DFT results

[r2SCAN] Pd4S (P-421c), +2% uniaxial strain along [110], other dimensions held: average nearest-neighbor distance = 2.358 Å, shortest Pd nearest-neighbour distance = 2.347 Å, longest Pd bond length in the first coordination shell = 2.509 Å
[r2SCAN] Mo2CuRh (I4/mmm), on the lattice of Mo2IrRh: average nearest-neighbor distance = 2.742 Å, mean Cu-site bond distance (CN = 12) = 2.744 Å